Calculated properties

Compound & Case & Functional & Remark & Reaction energy for dissociation at 0 K [eV] \\
\hline
the gas-phase dissociation S(OtBu)2⁻ → S(OtBu)⁻ + OtBu & - & ωB97M-V//ωB97X-D3(BJ) & not checked against measurements & 1.19 \\
gas-phase dissociation MnCp(CO)2(NCMe)⁺ → MnCp(CO)(NCMe) + CO⁺ & NCMe: acetonitrile & ωB97M-V//ωB97X-D3(BJ) & not checked against measurements; the double hybrid and the other functionals disagree; a ground state's spin is unsure & 9.70 \\
gas-phase dissociation MoO2Cl2(thf)⁻ (in loosely held pieces) → MoOCl2(thf) + O⁻ & thf: tetrahydrofuran & ωB97M-V//ωB97X-D3(BJ) & not checked against measurements; a ground state's spin is unsure & 6.33 \\
gas-phase dissociation Co(CO)2(NO)(thf)⁺ → Co(CO)2(thf)⁺ + NO & thf: tetrahydrofuran & ωB97M-V//ωB97X-D3(BJ) & not checked against measurements; spin-contaminated & 0.78 \\
the gas-phase dissociation Fe(C2Me2)(CO)4⁺ → Fe(CO)4 + MeC≡CMe⁺ & C2Me2: 2-butyne & ωB97M-V//ωB97X-D3(BJ) & not checked against measurements; the double hybrid and the other functionals disagree; a ground state's spin is unsure & 3.51 \\
gas-phase dissociation YCl3(PMe3)⁻ → YCl2(PMe3)⁻ (as loosely held pieces) + Cl & - & ωB97M-V//ωB97X-D3(BJ) & not checked against measurements; a ground state's spin is unsure & 5.59 \\
the gas-phase dissociation GaCl2(hmds)⁺ → GaCl(hmds)⁺ + Cl & hmds: bis(trimethylsilyl)amido & ωB97M-V//ωB97X-D3(BJ) & not checked against measurements & 2.34 \\
gas-phase dissociation GaCl2(iPr-amd)⁻ → GaCl(iPr-amd) + Cl⁻ & iPr-amd: N,N'-diisopropylacetamidinato & ωB97M-V//ωB97X-D3(BJ) & not checked against measurements & 1.28 \\